Computed values

Task: estimate the r2SCAN meta-GGA result for H_{i}⁰ in WV3 (Fm-3m) (32-atom cell).
Answer: density of states within about 0.4 eV of the Fermi level 1.236 states/eV per atom

Q: What does r2SCAN meta-GGA give for V_{Ge}⁰ (next to 2 Ge and 2 Sn) in ordered Sn0.4Ge0.6 (I41) (30-atom cell)?
A: The density of states within about 0.4 eV of the Fermi level is 0.186 states/eV per atom.

Q: What does rev-vdW-DF2 give for B_{C} (next to 2 Ta, 1 W and 3 Zr) in WTa2Zr3C6 (P1) (1 in 18)?
A: The density of states within about 0.4 eV of the Fermi level is 0.303 states/eV per atom.

Q: What does SG4 give for a neutral Ga vacancy in Zr4AuGaN2 (P-6m2) (32-atom cell)?
A: The density of states within about 0.4 eV of the Fermi level is 0.597 states/eV per atom.